When Be on Ga's site next to In on Ga's site in beta-Ga2O3 (C2/m) (charge +1, spin 1, on the Ga site with 4 O at a mean 1.84 Å and the Ga site with 6 O at a mean 2.00 Å, about C1 symmetry, nucleus: Ga with 6 O at 1.91 to 2.16 Å, 2.16 Å from the atom with the most spin) is calculated with r²SCAN on HSE06 geometries, the ⁶⁹Ga nuclear quadrupole coupling eQV_zz/h is 20.0 MHz and the Voronoi spin population of the atom is -0.007 electrons.

When a vacancy on the N sublattice paired with Mn on the Ga site (VN–MnGa) in wurtzite GaN (P63mc) (charge +3, spin 2, about Cs symmetry, nucleus: Ga with 4 N at 1.92 to 1.99 Å, 3.13 Å from the atom with the most spin, mean of 2 alike) is calculated with PBEsol on HSE06 geometries (remark: the sign means little, as η is near 1), the ⁶⁹Ga nuclear quadrupole coupling eQV_zz/h is 15.5 MHz.